Task: estimate the r²SCAN+U+rVV10 result for La4PtO8 (C2/m).
Answer: energy of formation -3.03 eV/atom

Task: estimate the HSE06 result for LaCuW2O8 (P-1).
Answer: energy of formation -2.31 eV/atom

Q: What does r²SCAN give for manganese(II) selenite (Pnma)?
A: The energy of formation is -1.33 eV/atom.
As measured, MnSeO3 (amorphous) has a formation enthalpy of -165.9 kcal/mol (298 K, solution calorimetry).

Task: estimate the r²SCAN result for Ruddlesden–Popper Ba3Sn2O7.
Answer: energy of formation -2.55 eV/atom

Q: What does r²SCAN give for Li3V5O8 (R-3m)?
A: The energy of formation is -2.50 eV/atom.

Q: What does optB86b-vdW give for Ga8P8Se31S (P1)?
A: The energy of formation is -0.24 eV/atom.

Q: What does r²SCAN give for barium aluminum pentafluoride (P212121)?
A: The energy of formation is -4.08 eV/atom.

Q: What does r²SCAN give for alpha-magnesium orthogermanate?
A: The energy of formation is -2.55 eV/atom.

Q: What does r²SCAN+U give for Ca2FeMoO6 (P21/c)?
A: The energy of formation is -2.56 eV/atom.

Task: estimate the r²SCAN+rVV10 result for Pb4TeBr6 (Cm).
Answer: energy of formation -0.93 eV/atom

Task: estimate the r²SCAN+rVV10 result for CsCu2VSe4 (Ama2).
Answer: energy of formation -0.85 eV/atom

Q: What does r²SCAN give for YHf4N6 (C2/m)?
A: The energy of formation is -1.84 eV/atom.